When NbYN2Se (space group No. 187) is calculated with PBEsol, the calculated band gap Eg is 0.0 eV. When CsSnClIBr (space group P4/mmm) (2 + 2 superlattice) is calculated with PET-OMat-S (machine-learned potential), the formation energy is -1.3 eV per atom.